Computed values

low-density non-crystalline InGaZnO4 (mass density 5.24 g/cm³), O atom (bonded to 3 In and 1 Ga; 3.04 Å from the defect) (the higher in coupling of 2 such) at an O vacancy holding one H (charge +1; as H on metal; the missing O was bonded to 2 Ga and 1 Zn; nearest metals Ga at 1.8 Å, Ga at 2.1 Å, Zn at 2.7 Å, In at 3.6 Å and In at 3.9 Å) | LAK on r2SCAN geometries (remark: such values missed their lab check; a learned potential made the glass) | C_Q(¹⁷O) 2.42 MHz
CrB-type niobium monoboride | HSE06 (remark: not checked against measurements) | areal ballistic conductance for transport normal to the (111) plane 0.497 ×10¹⁵ S/m² | average Sharvin conductance per unit area over all plane orientations 0.514 ×10¹⁵ S/m²
hydroxylated (101) face of α-cristobalite SiO2 with 4.9 OH nm⁻² present as single silanols, band of the O-H stretch of hydrogen-bonded OH bonded to Si (the lower in wavenumber of 2 such; one mode per cell) at the reacting site after the step O-H* + Hf(OMe)4 → O-Hf(OMe)3* + MeOH, slab model with a cell area of 1.6 nm² | rev-vdW-DF2 (remark: such values missed their lab check in r2SCAN+rVV10; the product may have lower forms) | harmonic normal-mode frequency 3152 cm⁻¹
bare Mo(110), reaction [C6H5N]H* + MoO2Br2 → [C6H5N]MoO2Br* + HBr at a full inhibitor layer of aniline (bound by aniline → C6H6N* + ½ H2; 2.6 per nm²), 1.54 nm² cell, gas at 10 Pa | transition-state theory on rev-vdW-DF2//r2SCAN+rVV10 (remark: not checked against measurements; with estimated vibrations) | activation energy of the reaction from the adsorbed state, from the local Arrhenius slope at 400 °C 1.51 eV | decadic logarithm of the rate coefficient in s⁻¹ for reaction out of the adsorbed state at 400 °C 1.9 | base-10 logarithm of the reverse rate coefficient in s⁻¹ at 400 °C 6.6 | lg of the reactive collision probability at the surface at 400 °C -10.4
reaction RuO(OH)* + H* → RuO* + H2O* on the Ru(10-15) surface | RPBE//rev-vdW-DF2 | E_act vs. separately adsorbed reactants 1.55 eV
polar orthorhombic (Pca21) Hf0.5Zr0.5O2 with Gd on 3.12% of the cation sites and Ta on 3.12% of the cation sites, stress-free, one quasi-random Hf15Zr15GdTaO64 cell, uniform polarization reversal through the tetragonal structure | LDA (remark: the same calculation in r2SCAN+rVV10 missed its lab check; real films switch at far lower fields) | homogeneous-switching coercive field from the path's steepest slope, forward 13.6 MV/cm | theoretical intrinsic coercivity from the steepest slope of the polarization-reversal path, backward 13.7 MV/cm
gaseous Mo(NH2)Cl4 | ωB97X-D3(BJ) | dipole moment μ 2.64 D
nitrided SiO2 on 4H-SiC(11-20), Si vacancy with added 4 H (charge 0; 1.9 Å into the 4H-SiC from the interface; nearest its centre are H at 1.0 Å, H at 1.0 Å and H at 1.2 Å) in a stack | PBEsol on HSE06 geometries (remark: atoms' shifts narrowly missed their lab check; one small model of the interface) | initial-state shift in the 1s binding energy of one nitrogen atom caused by the defect centered 1.8 Å away -0.01 eV | initial-state shift in the 1s binding energy of one carbon atom caused by the defect centered 2.0 Å away -0.32 eV | initial-state shift in the 1s binding energy of one carbon atom caused by the defect centered 2.1 Å away -0.35 eV | initial-state shift in the 1s binding energy of one carbon atom caused by the defect centered 2.3 Å away -0.26 eV | defect-induced Si 2p XPS binding energy shift in the initial-state approximation, averaged over 2 atoms located 2.9 Å from the center of the defect -0.06 eV | initial-state shift in the 2p binding energy of one silicon atom caused by the defect centered 3.0 Å away -0.05 eV